[r2SCAN+rVV10] unsupported 8-cation-layer (110) slab cleaved from ferroelectric o-HfO2 (Pca21), c-axis polarization, substitution of 2 Cl for one O on both sides of the slab (1 per side, cell area 36 Å²) (remark: not checked against measurements): average cation–Cl bond length for surface Cl coordinated to 1 cation = 2.36 Å, avg. Bader charge of surface Cl (1-fold cation-coordinated) = -0.64 e, average bond length d_avg of surface Cl coordinated to 2 metal atoms = 2.68 Å, average Bader charge on surface Cl atoms bonded to 2 cations = -0.69 e, average bond length d_avg of surface O coordinated to 3 metal atoms = 2.08 Å, average Bader charge on surface O atoms bonded to 3 cations = -1.29 e